Compound; Space group; System; Method; Orientationally averaged effective hole mass (harmonic average) [m_e]; Energy difference ΔE with respect to the unstrained lattice [meV/atom]; Stress along the uniaxial loading direction (positive for tension) [GPa]
rutile MgF2; P42/mnm; -1% uniaxial strain along [001]; PBEsol+D3; 2.977; 0.470; -1.377